Computed values

We ran DFT (PBEsol) on orthorhombic ordered Ba0.25Ca0.75Se (space group Cmmm, no. 65) (remark: doubtful) and found that its electron band mass is 0.39 mₑ. When AlAsSiS (space group P3m1) is calculated with rev-vdW-DF2, the electron band mass is 0.50 mₑ. We ran TPSS on monoclinic Li2CdSnSe2Te2 (space group C2, no. 5) and found that its electron band mass is 0.16 mₑ. We ran MVS on trigonal K6O2S (space group P-31m, no. 162) and found that its electron band mass is 0.46 mₑ. When trigonal CsSrBiBr6 (space group P312, no. 149) is calculated with DFT (PBEsol), the electron band mass is 1.02 mₑ. We ran HSE12 on tetragonal LiCuInAlTe4 (space group I-4, no. 82) (remark: doubtful) and found that its electron band mass is 0.43 mₑ. We ran DFT-LDA on monoclinic Rb2Pb2S3 (space group C2/m, no. 12) and found that its electron band mass is 0.84 mₑ. We ran HSE06+D3(BJ) on monoclinic ordered Si0.75Ge0.25S (space group Cm, no. 8) and found that its electron band mass is 0.28 mₑ.